Computed values

Crystal, Symmetry, System, Functional, Remark, Result, lab value
PtCu₂Al₂ intermetallic, -, "(001) thin film, t_film ≈ 13 Å, surface ∥ parent {110}_tet, Co replacing the outermost Cu", AM05, -, DOS within ~0.2 eV of E_F 0.662 states/eV per atom; spin polarisation near the Fermi level -48.86 %; maximum local spin moment 0.772 μB, -
CoCuAl₂ intermetallic, "P4/mmm, No. 123", -, MACE-MPA-0 (machine-learned potential), -, atomic volume 12.3 Å^3/atom, -
tungsten iridium oxide (WIrO₄), "Cmmm, No. 65", "(010) facet, 13.4 Å slab", r2SCAN, -, DOS within ~0.2 eV of E_F 0.284 states/eV per atom, -
pyrochlore Y₂Zr₂O₇, -, "V_Zr⁰, 44 atoms per supercell, pure elements as reference", PET-OMat-S (machine-learned potential), -, defect formation energy 15.35 eV, -
(010)-oriented SiO₂ surface, "Cc, No. 9", 13.2 Å slab, PBE, -, ionization potential (IP) 6.57 eV, SiO2 (amorphous): ionisation energy = 9.4 eV
Au₈Pd₄In₃Bi intermetallic, "I4/mmm, No. 139", -, PBEsol, -, E_form -0.22 eV atom⁻¹, -
tungsten titanium oxide (WTi₃O₈), "Cmmm, No. 65", "vanadium atom occupying a titanium lattice site (site 1 of 2), site fraction 1/6", PBE, -, DOS within ~0.4 eV of E_F 0.454 states/eV per atom; spin polarisation near the Fermi level 30.18 %; total spin moment m_s of the cell 3.426 μB, -
barium sodium sulfide (BaNa₂S₂), "P-3m1, No. 164", -, PBE, -, computed widest band gap in the vicinity of the Fermi level 3.089 eV; computed occupied-unoccupied gap 3.089 eV, -
Sn3Ge4Si2C, Cm, -, GFN1-xTB (tight binding), -, atomic volume 22.1 Å^3/atom, -
(0001)-oriented 4H-Ag surface, -, 4.7 Å slab, LDA, "doubtful: the k-mesh, or the interpolation on it, may be too coarse", electron work function 5.04 eV, Ag (Fm-3m): work function = 4.52 eV
(010)-oriented In₄P₂AsSb surface, "Cm, No. 8", 8.7 Å slab, PBE, -, ionization potential (IP) 4.95 eV, -
iron nickel palladium boride (Fe₄NiPd₃B₈), "Cm, No. 8", -, revPBE, -, atomic volume 8.9 Å^3/atom, -
Sb₂Se₃, "Pnma, No. 62", "two-dimensional crystal, 2-layer slab", MACE-MPA-0+D3(BJ) (machine-learned potential), -, cleaving energy 0.50 J m⁻², -
SnGeSi, "P3m1, No. 156", "Si_Sn⁰ (next to 1 Ge and 3 Si), 24 atoms per supercell, pure elements as reference", LDA, doubtful: it includes the strain energy of another functional's geometry, defect formation energy 0.04 eV, -
hafnium zirconium selenide (HfZrSe₄), "P2₁/m, No. 11", "two-dimensional crystal, 1-layer", HSE06@PBE, -, computed E_g 1.26 eV, -
Cd₈SSeTe₆, "Pmm2, No. 25", -, r2SCAN, -, computed E_g 0.96 eV, -
OsSnS, Pmn21, "(100) surface, 6.1 Å film", PBE, -, CBM depth below vacuum 4.19 eV, -
SrZnNF, P4/nmm, "(100) surface, 7.3 Å film", r2SCAN, -, CBM depth below vacuum 3.31 eV, -
MgSiO3, C2/m, -, MACE-MPA-0+D3(BJ) (machine-learned potential), -, Voigt–Reuss–Hill shear modulus 66.44 GPa; E_VRH 177.7 GPa; Poisson's ratio (Voigt–Reuss–Hill average) 0.337; polycrystalline longitudinal sound velocity 8.649 km/s; v_t (polycrystal) 4.285 km/s; Debye temperature from elastic constants 683.0 K, "MgSiO3 (enstatite, Pbca): Poisson's ratio = 0.22, Debye temperature = 734 K (298 K, from elastic constants); MgSiO3 (perovskite, Pnma): shear modulus = 175 GPa (298 K), longitudinal speed of sound = 10.94 km/s (298 K, isotropic average), transverse speed of sound = 6.69 km/s (298 K); MgSiO3 (phase not stated): Young's modulus = 90 GPa (ceramic)"
Cd6Te5Se, P31m, -, PBEsol, doubtful: it includes the strain energy of another functional's geometry, E_form -0.38 eV atom⁻¹, -
HfSiSe, P4/nmm, "(100) surface, 9.0 Å film", PBEsol, -, electron work function 4.58 eV, -
SnPtTeSSe2, -, sheet, PBEsol, -, lattice parameter along the a axis 3.785 Å; b-axis lattice constant 6.544 Å; separation of the outermost nuclei along the surface normal 3.021 Å, -
cerium iron cobalt germanide (CeFeCoGe₂), "I-4m2, No. 119", "(100) facet, 4.0 Å slab", PBEsol, doubtful, DOS within ~0.2 eV of E_F 0.978 states/eV per atom, -
silver iron arsenide (AgFeAs), "P4/nmm, No. 129", "(001) facet, 12.0 Å slab", PBE, doubtful, computed E_g 0.00 eV, -